Calculated properties

With HSE06, we obtain for a (001) slab of Ti2NbSi6 in #21 (13.1 Å film) an electronic DOS in a window of about ±0.2 eV centered on the Fermi energy of 0.425 states/eV per atom. With OFR2, we obtain for YSc2Pd3 in #123 an electronic DOS in a window of about ±0.2 eV centered on the Fermi energy of 0.627 states/eV per atom. With r²SCAN, we obtain for the (110) surface of MgCo5Ga4 in P4/mmm (8.1 Å film) (remark: doubtful) an electronic DOS in a window of about ±0.2 eV centered on the Fermi energy of 0.516 states/eV per atom, a spin polarisation near the Fermi level of -12.10 % and a maximum local spin moment of 1.682 μB. Calculations on a film, in (100) orientation, of Pd5Ni7 (about 12 Å thick ({10-12} on the underlying hexagonal axes)) with HSE06 yield an electronic DOS in a window of about ±0.2 eV centered on the Fermi energy of 0.300 states/eV per atom, a spin polarisation near the Fermi level of -25.42 % and a maximum local spin moment of 1.389 μB. Calculations on CaIr2SiGe in I4mm with PBEsol yield an electronic DOS in a window of about ±0.2 eV centered on the Fermi energy of 0.281 states/eV per atom. With BLYP, we obtain for a (100) slab of FePd3 in #139 (5.8 Å film) an electronic DOS in a window of about ±0.2 eV centered on the Fermi energy of 0.973 states/eV per atom, a spin polarisation near the Fermi level of -58.01 % and a maximum local spin moment of 3.403 μB. With LDA, we obtain for a (110) slab of Sc2HfCu in #123 (8.9 Å film) an electronic DOS in a window of about ±0.2 eV centered on the Fermi energy of 1.113 states/eV per atom. Calculations on a (10-10) slab of Mg3Y3Pt2Al in #189 (19.3 Å film) with r²SCAN+SOC (remark: doubtful) yield an electronic DOS in a window of about ±0.2 eV centered on the Fermi energy of 0.672 states/eV per atom. Calculations on a (10-10) slab of Y2ZrN3 in #164 (5.8 Å film) with PBEsol yield an electronic DOS in a window of about ±0.2 eV centered on the Fermi energy of 0.309 states/eV per atom. With r²SCAN, we obtain for BaSrZn2Sn2 in P-3m1 an electronic DOS in a window of about ±0.2 eV centered on the Fermi energy of 0.194 states/eV per atom. Calculations on a (001) slab of Fe8Al2Si in #12 (10.6 Å film) with r²SCAN yield an electronic DOS in a window of about ±0.2 eV centered on the Fermi energy of 0.686 states/eV per atom, a spin polarisation near the Fermi level of -39.15 % and a maximum local spin moment of 2.843 μB. Calculations on TaRu3 in #194 with vdW-DF-cx yield an electronic DOS in a window of about ±0.2 eV centered on the Fermi energy of 1.218 states/eV per atom. With HISS, we obtain for a film, in (010) orientation, of MnB4 (manganese tetraboride) (about 11 Å thick, with Ga for the outermost B) (remark: doubtful) an electronic DOS in a window of about ±0.2 eV centered on the Fermi energy of 0.089 states/eV per atom. Calculations on a (001) slab of La2Pd2Au3 in #12 (6.7 Å film) with LDA (remark: doubtful) yield an electronic DOS in a window of about ±0.2 eV centered on the Fermi energy of 0.804 states/eV per atom. Calculations on a (11-20) slab of ordered Sr0.5Ca0.5AuZn in #164 (6.8 Å film) with LDA (remark: doubtful) yield an electronic DOS in a window of about ±0.2 eV centered on the Fermi energy of 0.572 states/eV per atom. With HISS, we obtain for the (10-10) surface of Mg3RuPd2Sn3 in P-62m (13.1 Å film) an electronic DOS in a window of about ±0.2 eV centered on the Fermi energy of 0.413 states/eV per atom. With r²SCAN, we obtain for TaSnSe2 in #194 (remark: doubtful) an electronic DOS in a window of about ±0.2 eV centered on the Fermi energy of 0.387 states/eV per atom. With HISS, we obtain for the (101) surface of Cu2PSe4 in I-42m (4.8 Å film) an electronic DOS in a window of about ±0.2 eV centered on the Fermi energy of 0.466 states/eV per atom. With HSE03, we obtain for a (0001) slab of TaPd3 in #194 (11.5 Å film) an electronic DOS in a window of about ±0.2 eV centered on the Fermi energy of 0.376 states/eV per atom. Calculations on a (100) slab of LaRuGe3 in #107 (6.6 Å film) with HSE06 yield an electronic DOS in a window of about ±0.2 eV centered on the Fermi energy of 0.352 states/eV per atom. With PBEsol, we obtain for a (100) slab of Co2Pt in #62 (10.3 Å film) an electronic DOS in a window of about ±0.2 eV centered on the Fermi energy of 1.094 states/eV per atom, a spin polarisation near the Fermi level of -62.94 % and a maximum local spin moment of 1.983 μB. With HSE06, we obtain for the (100) surface of Sc2As in P4/nmm (11.8 Å film) an electronic DOS in a window of about ±0.2 eV centered on the Fermi energy of 0.772 states/eV per atom. With PBEsol, we obtain for a (100) slab of LaIrSbO in #129 (8.4 Å film) an electronic DOS in a window of about ±0.2 eV centered on the Fermi energy of 0.257 states/eV per atom. Calculations on the (11-20) surface of ZrCuSn in P-6m2 (4.4 Å film) with HSE06 yield an electronic DOS in a window of about ±0.2 eV centered on the Fermi energy of 0.543 states/eV per atom. With HISS, we obtain for Ni3Sn-type UPt3 an electronic DOS in a window of about ±0.2 eV centered on the Fermi energy of 0.565 states/eV per atom, a spin polarisation near the Fermi level of 73.40 % and a maximum local spin moment of 1.665 μB. Measurements on it find an ordered moment of 0.02 μB (single crystal, for U, approximate, neutron diffraction). With r²SCAN, we obtain for Nb2CP MAX phase an electronic DOS in a window of about ±0.2 eV centered on the Fermi energy of 0.322 states/eV per atom. With PBEsol, we obtain for a (100) slab of NiHfAs2 in #129 (9.5 Å film) an electronic DOS in a window of about ±0.2 eV centered on the Fermi energy of 0.702 states/eV per atom. With HSE12s, we obtain for a (101) slab of CoPd4Al5 in #123 (8.7 Å film) an electronic DOS in a window of about ±0.2 eV centered on the Fermi energy of 0.346 states/eV per atom, a spin polarisation near the Fermi level of -4.23 % and a maximum local spin moment of 1.693 μB. With HSE06, we obtain for the (10-10) surface of Sc6RuP2 in P-62m (6.2 Å film) an electronic DOS in a window of about ±0.2 eV centered on the Fermi energy of 0.753 states/eV per atom. With PBEsol, we obtain for a (110) slab of Hf3SiC in #63 (9.7 Å film) an electronic DOS in a window of about ±0.2 eV centered on the Fermi energy of 0.658 states/eV per atom. Calculations on Ti2CrCN2 in #71 with HISS yield an electronic DOS in a window of about ±0.2 eV centered on the Fermi energy of 0.138 states/eV per atom, a spin polarisation near the Fermi level of -45.03 % and a maximum local spin moment of 2.524 μB. With r²SCAN, we obtain for the (010) surface of BaIn4Sb2 in C2/m (7.6 Å film) an electronic DOS in a window of about ±0.2 eV centered on the Fermi energy of 0.344 states/eV per atom.